* Ni14SiZn (I4/mmm), (111) surface plane: the study of adsorption in HSE06+D4 (starting from r2SCAN's structures) H adsorption energy (HSE06+D4) -0.84 eV, S adsorption energy (HSE06+D4) -2.096 eV, hydrogen adsorption energy minus sulfur adsorption energy using HSE06 with the D4 dispersion correction 1.25 eV
* Al3Ir2Li3 (R3m), (0001) surface plane: the study of adsorption in HSE06+D4 (starting from r2SCAN's structures) H adsorption energy (HSE06+D4) -0.76 eV, S adsorption energy (HSE06+D4) -1.96 eV, hydrogen adsorption energy minus sulfur adsorption energy using HSE06 with the D4 dispersion correction 1.20 eV
* Ca4RuO6 (R-3c), (11-20) surface: the study of adsorption in HSE06+D4 (starting from r2SCAN's structures) H adsorption energy (HSE06+D4) -0.77 eV, ΔE_ads(NH3) at the HSE06-D4 level -0.98 eV, difference in adsorption energies (H minus NH3) at the HSE06-D4 level 0.20 eV
* Hf3TiV8 (Cm), (20-1) surface plane: the study of adsorption in HSE06+D4 (starting from r2SCAN's structures) H adsorption energy (HSE06+D4) -1.11 eV